DFT results

optB88-vdW//r2SCAN+rVV10 gives the reaction [C2H5O]* + Hf(NMe2)4 → NMe2* + [C2H5O]Hf(NMe2)3 (Hf(NMe2)4 = tetrakis(dimethylamido)hafnium) at a full inhibitor layer of ethanol (bound by EtOH + OH* → C2H5O* + H2O; 4.1 per nm²), less one molecule per cell, on a-TiO2 with a surface OH coverage of 4.1 per nm² (simulation cell cross-section 1.46 nm²) (remark: not checked against measurements; one patch of a glass that a learned potential made) a reaction energy from the separated reactants to the separated products of 0.02 eV.
RPBE//rev-vdW-DF2 predicts that the elementary step CH3NC(CH3)NC* + O* → CH2NC(CH3)NC* + OH* on Ru(0001) (remark: not checked against measurements) has a reaction energy at infinite separation of the adsorbed species of 0.48 eV.
rev-vdW-DF2 gives the reaction Ta(NH3)F3* → Ta(NH2)(HF)F2* on N-terminated ε-TaN(10-11) (remark: this method puts whole depositions too far uphill) a reaction energy at infinite separation of the adsorbed species of 1.17 eV.
rev-vdW-DF2 gives the dissociation of adsorbed CHOH into adsorbed HCO and H on Ir(111) (remark: not checked against measurements) a reaction energy at infinite separation of the adsorbed species of -0.30 eV.
RPBE//rev-vdW-DF2 predicts that the reaction SiH2F* → SiH2* + F* on Si-terminated IrSi(011) (axes b < a < c) (remark: not checked against measurements) has a reaction energy at infinite separation of the adsorbed species of -0.29 eV.
RPBE//rev-vdW-DF2 gives the reaction SiHI3* → SiI3* + H* on Si-terminated CoSi2(111) (remark: not checked against measurements) a reaction energy at infinite separation of the adsorbed species of -0.94 eV.
optB88-vdW//r2SCAN+rVV10 predicts that the reaction PhSH → SPh* + H* (by S-H scission; PhSH = benzenethiol) on bare W(110) (1.13 nm² cell) (remark: not checked against measurements) has a reaction energy from the separated reactants to the adsorbed products of -4.77 eV.
optB88-vdW//rev-vdW-DF2 predicts that the dissociation of adsorbed CH3CH into adsorbed CH2CH and H on Ni(111) (remark: not checked against measurements) has a reaction energy at infinite separation of the adsorbed species of -0.01 eV.
rev-vdW-DF2 gives the surface dissociation step CH3C(CH)OH* + * → CH3C(CH)O* + H* on Ni/Si-terminated NiSi(111) (remark: not checked against measurements) a reaction energy at infinite separation of the adsorbed species of -1.20 eV.
r2SCAN+rVV10//rev-vdW-DF2 gives the reaction RhHF5* + H* → RhF5* + H2* on Al/Rh-terminated RhAl(110) (remark: this method puts whole depositions too far uphill; the surface itself rearranges) a reaction energy at infinite separation of the adsorbed species of -1.55 eV.
RPBE//rev-vdW-DF2 gives the reaction Ti(CH3CH(CH3)OH)(CH3CH(CH3)O)2(NH)* → Ti(CH3CH(CH3)O)2(NH)* + CH3CH(CH3)OH* on N/Ti-terminated TiN(100) (remark: this method puts whole depositions too far uphill) a reaction energy at infinite separation of the adsorbed species of -0.08 eV.
r2SCAN+rVV10//rev-vdW-DF2 predicts that SiH* → H* + Si* on the Si-terminated (10-12) surface of NbSi2 (remark: not checked against measurements) has a reaction energy at infinite separation of the adsorbed species of 0.00 eV.
r2SCAN+rVV10//rev-vdW-DF2 predicts that the reaction Ru(EtCp)* → Ru* + (EtCp)* on Al-terminated RuAl(100) (remark: this method puts whole depositions too far uphill) has a reaction energy at infinite separation of the adsorbed species of 1.82 eV.
optB88-vdW//r2SCAN+rVV10 gives the reaction Si3H8 → Si2H5* + SiH3* on Si(100)-p(2×2) (bare surface, buckled dimers) (simulation cell cross-section 1.18 nm²) (remark: not checked against measurements) a reaction energy from the separated reactants to the adsorbed products of -2.48 eV.
HSE06-D3(BJ)//r2SCAN+rVV10 gives the reaction [C5H7O2]* + Mo(C6H6)2 → [C5H7O2]Mo(C6H6)* + C6H6 at a full inhibitor layer of acetylacetone (enol) (bound by Hacac + NH2* → C5H7O2* + NH3; 3.4 per nm²) on amorphous Si3N4 with surface densities of 4.3 NH2 and 4.3 NH per nm² (simulation cell cross-section 1.16 nm²) (remark: not checked against measurements; a structure isn't fully relaxed; its edge-sharing tetrahedra may be unusually reactive; one patch of a glass that a learned potential made; the slab has a lower form) a reaction energy from the separated reactants to the adsorbed products of 0.86 eV and a reaction energy from the separated reactants to the separated products of 1.37 eV.
optB88-vdW//r2SCAN+rVV10 gives the reaction O-H* + Ru(cymene)(chd) → O-Ru(cymene)(chd·H)* (Ru(cymene)(chd) = (1,3-cyclohexadiene)(p-cymene)ruthenium) on methylated amorphous SiO2 with 2.8 Si-CH3/nm² and 1.4 OH/nm² (model of SiOCH) (simulation cell cross-section 1.45 nm²) (remark: not checked against measurements; one patch of a glass that a learned potential made; the slab may have a lower form) a reaction energy from the separated reactants to the adsorbed products of -0.96 eV.